First-principles data

With r²SCAN, we obtain for BFeMn (Pmma) a dNN(B–B) of 1.87 Å, a nearest-neighbour Fe–B distance of 2.09 Å and a nearest-neighbour Mn–B distance of 2.22 Å.
With r²SCAN+rVV10, we obtain for C18H10F4I2OS (P-1) a S 3p orbital occupancy per atom of 2.8, a DOS-weighted average of E − E_VBM over occupied S 3p states of -4.77 eV, an I 5p orbital occupancy per atom of 4.8, a DOS-weighted average of E − E_VBM over occupied I 5p states of -1.70 eV, a F 2p orbital occupancy per atom of 5.2 and a DOS-weighted average of E − E_VBM over occupied F 2p states of -6.34 eV.
Calculations on Mn2O7P2 (P21/c) with r²SCAN+U yield a VB1–VB2 splitting in the spin channel of the VBM of 0.07 eV.
Calculations on Mg3PtY (P21/m) with r²SCAN yield a hyperbolic window width of 0.00 eV and a mean imaginary part of the interband dielectric function from 800 to 2500 nm of 45.
Calculations on MgN4Sr2W (Pmmn) with r²SCAN yield a W 5d orbital occupancy per atom of 3.6, a DOS-weighted average of E − E_VBM over occupied W 5d states of -3.45 eV, a N 2p orbital occupancy per atom of 4.5 and a DOS-weighted average of E − E_VBM over occupied N 2p states of -2.06 eV.
Calculations on B12H12KNa (P1) with r²SCAN shifted to the HSE06 gap yield a n(0) of 1.75, a high-frequency dielectric constant of 3.05, an index of refraction n for 589 nm light of 1.77, a birefringence Δn at long wavelengths of 0.007, a birefringence at 589 nm of 0.008 and an Abbe number of 42.
With r²SCAN+rVV10, we obtain for Ni5RhTe12 (C2/m) a plasma frequency ωp of 2.83 eV, an rms band velocity at the Fermi level of 3.88 ×10⁵ m/s, an interconnect figure of merit ρλ of 27.3 ×10⁻¹⁶ Ω m², a minimum plasma frequency of 2.29 eV, a maximum Drude plasma frequency of 3.10 eV and a resistivity scaling figure of merit ρλ for the best axis of 23.6 ×10⁻¹⁶ Ω m².
With r²SCAN+rVV10, we obtain for AlCa3Na3Sb4 (P63mc) an Al 3p orbital occupancy per atom of 2.2, a Sb 5s orbital occupancy per atom of 1.7, a DOS-weighted average of E − E_VBM over occupied Sb 5s states of -8.85 eV, a Sb 5p orbital occupancy per atom of 4.6 and a DOS-weighted average of E − E_VBM over occupied Sb 5p states of -1.81 eV.